Simulation summary

Si(110):H, reaction GeH3SiH3(g) + H* → SiH3* + GeH4(g) (exchange with a surface group; the molecule's Si atom gives one of its own H atoms to the leaving group, and takes the surface's) at a surface Si atom, 1.25 nm² cell
functional: transition-state theory on RPBE//r²SCAN+rVV10
remark: not checked against measurements
decadic logarithm of the rate of passage over the barrier (s⁻¹ per empty site) starting from gas at 1 Torr and 400 °C: -12.2
decadic logarithm of the rate of passage over the barrier (s⁻¹ per empty site) starting from gas at 1 Torr and 600 °C: -8.7
decadic logarithm of the rate of passage over the barrier (s⁻¹ per empty site) starting from gas at 1 Torr and 800 °C: -6.5
decadic logarithm of the rate of passage over the barrier (s⁻¹ per empty site) starting from gas at 1 Torr and 1000 °C: -4.9